Calculated properties

Formula, Symmetry, System, Theory, Remark, Result, expt.
orthorhombic FeTl2FCl3, Immm, -, vdW-DF2, not the ground state, net magnetic moment μ 0.57 μB/atom, -
Mn5Pt, Cmmm, +1.12% shear strain between [001] and [100], DFT-PBEsol, -, net magnetic moment μ 0.00 μB/atom, -
monoclinic Pd6Hf4CdMg3, Pm, -, DFT-PBEsol, -, cell volume per atom 18.3 Å3/atom, -
orthorhombic GaAlFe2Mn4, Pmmm, -, DFT-PBEsol, -, formation energy from the elements -0.07 eV atom⁻¹, -
hexagonal GeC, P63/mmc, -, GFN1-xTB (tight binding), doubtful: it relaxed to a cell whose proportions differ from the given one's by over 8%, softest optical mode frequency at q = 0 (negative if unstable) 19.25 cm^-1, -
C10H10Fe, P21/c, at 1 GPa, rVV10, -, cell volume per atom 8.3 Å3/atom, -
SiC2O4, C2/c, -, mBJ, -, calculated electronic band gap 2.63 eV, -
W2MnPtNi2, P4mm, -0.8% biaxial strain in the (100) plane, PET-OMat-S (machine-learned potential), -, cell volume per atom 13.2 Å3/atom, -
Ta2Nb3Ti2, R-3m, -, hybrid DFT (HSE06), -, D(E) averaged from about 0.2 eV below to about 0.2 eV above EF 1.149 states/eV per atom, -
orthorhombic Mn2TaSc2, Cmmm, -, DFT-PBEsol, -, calculated electronic band gap 0.00 eV, -
monoclinic Ba2GeF8, C2/m, -, DFT (r2SCAN), -, cell volume per atom 17.2 Å3/atom, -
rhombohedral CrO2, R3m, -, r2SCAN+D3(BJ), doubtful: the gap is so narrow that the bands may be crossed or inverted, calculated lowest direct band-gap energy E_dir 1.466 eV, -
tetragonal Cr2ScGe2, I4/mmm, biaxially strained by -1% in the (001) plane, PET-OMat-S (machine-learned potential), -, total energy per atom referenced to zero strain 1.987 meV per atom; mean in-plane stress (negative in compression) -1.930 GPa, -
rhombohedral SnMn2ZnO6, R3, "AFM, alternating (0001) planes", hybrid DFT (HSE06), -, maximum local spin moment 4.528 μB, -
La2GeBr2, P-3m1, -, vdW-DF-C09, -, compression modulus 33 GPa, -
BaSrAu3, Amm2, at 2 GPa, SCAN, -, D(E) averaged from about 0.2 eV below to about 0.2 eV above EF 0.406 states/eV per atom, -
orthorhombic Ni6PdIr2Ru3, Pmm2, -, GAM, -, calculated electronic band gap 0.00 eV, -
tetragonal BeMnSe2, P-4m2, all spins aligned parallel, DFT (r2SCAN), -, net magnetic moment μ 1.25 μB/atom, -
CsVCl3, P63/mmc, +0.5% biaxial strain in the (0001) plane, PBEsol+U, doubtful, maximum local spin moment 2.678 μB, "unstrained CsVCl3 (CsNiCl3 type, P63/mmc): ordered moment = 1.9 μB (single crystal, for V, extrapolated to 0 K)"
tetragonal AgY4Mg3, P4/mmm, biaxially strained by -1% in the (110) plane, DFT (r2SCAN), -, cell volume per atom 26.2 Å3/atom, -
tetragonal SnAlCo2, P4/mmm, "ordering with P4/mmm symmetry, 67% of pairs unlike", PET-OMat-S (machine-learned potential), -, cell volume per atom 13.7 Å3/atom, -
tetragonal MoCrO6, P4/mmm, -, DFT (LDA), -, cell volume per atom 12.5 Å3/atom, -
tetragonal CoMn4Ta5, P4/mmm, -, PBEsol+SOC, -, net magnetic moment μ 0.15 μB/atom, -
trigonal ordered Sn0.5625Si0.4375, P3m1, pressurized to 6 GPa, TM, doubtful: the cell isn't fully relaxed, cell volume per atom 25.1 Å3/atom, -